First-principles data

## (2×2) phase of fcc-site O on Ir(111) at 1/4 ML coverage, C atom (in C4H11NSi; bonded to 2 H, N and C; one of 2 alike) of reacted SiH3(NEt2) (split into C4H11NSi (on Ir and O), OH (with O from the slab, with no bond to the surface) and H (on Ir)), coverage 0.98 per nm²
r²SCAN ΔSCF on r²SCAN+rVV10 geometries results
remark: its lab check passed, but had no case like this; other products may be lower
BE(C 1s) relative to the Fermi edge with single-line experimental calibration: 284.93 eV

## amorphous In-Ga-Zn-O (In:Ga:Zn = 1:1:4), Zn atom (bonded to 4 O; 3.58 Å from the defect) at an O vacancy holding one H (charge -1; as H on metal; the missing O was bonded to 1 In and 3 Zn; nearest metals Zn at 1.7 Å, Zn at 1.9 Å, Zn at 2.0 Å, In at 2.4 Å and Zn at 3.6 Å)
r²SCAN results
remark: such values missed their lab check; a learned potential made the glass; it may ionize in a larger cell; metals trap two of the electrons, and in HSE06 such forms are almost never as stable as charge +1; includes a lasting rearrangement of the glass
⁶⁷Zn quadrupole coupling C_Q (eQV_zz/h): 19.4 MHz
quadrupolar asymmetry: 0.83

## Ca single atom on free-standing 1L 1H-MoS2 with three S column vacancies about one ring, at the transition state for passing through
r²SCAN+rVV10 results
E_def(sheet): 3.46 eV

## bixbyite indium oxide [Ia-3, no. 206], (N(O) + Zn(In)) complex, charge +3, spin 1/2, on the In site with 6 O at a mean 2.19 Å, about C1 symmetry, nucleus: In with 6 O at 2.11 to 2.36 Å, 3.43 Å from the atom with the most spin
DD-PBE0 on HSE06 geometries results
remark: the isotropic part lacks core polarization
A_iso(¹¹⁵In): 34.5 MHz
b(¹¹⁵In) (A∥ = a + 2b): 3.94 MHz

## initially bare Al(100), after adsorbing 9.4 S per nm², reaction H2S(g) → S(surface) + H2(g), 1.27 nm² cell
RPBE//r²SCAN+rVV10 results
remark: r2SCAN+rVV10 missed its lab check; a rebuilt layer, which a real surface needn't reach
mean reaction energy between zero coverage and this coverage: -1.29 eV

## diamond cubic silicon [Fd-3m, no. 227], Mg(i), charge +1, Td symmetry, atom: the defect's Mg, with 10 Si as neighbours
r²SCAN results
remark: a nearby empty level may soften the modes too much; may depend on the cell's size and k-points
highest single-atom vibrational wavenumber with all other atoms frozen: 317 cm^-1
single-atom vibrational frequency along the axis of intermediate stiffness with all other atoms frozen: 314 cm^-1
lowest vibrational wavenumber from the single-atom partial Hessian (all other atoms frozen): 313 cm^-1

## cobalt disilicide (CoSi2) [Fm-3m, no. 225], decohesion at a (111) layer of aluminum atoms substituting for silicon, fluorite-type structure, 2.05 Al per nm² or 1 per 4 primitive cells of the plane, neutral cell, cut between atomic planes 1.53 Å apart, with Si outermost on both sides
r²SCAN results
cleavage stress σ at an opening of 0.25 Å (unrelaxed): 26.0 GPa
cleavage stress σ at an opening of 0.45 Å (unrelaxed): 29.9 GPa
cleavage stress σ at an opening of 0.65 Å (unrelaxed): 27.2 GPa
cleavage stress σ at an opening of 0.9 Å (unrelaxed): 21.7 GPa
cleavage stress σ at an opening of 1.4 Å (unrelaxed): 9.82 GPa
cleavage stress σ at an opening of 2.2 Å (unrelaxed): 2.78 GPa

## w-indium nitride, Ir(In)
DD-RSH-CAM results
nearest-neighbour Ir–N distance, charge state +2: 1.93 Å
off-center distance of the Ir dopant, charge state +2: 0.04 Å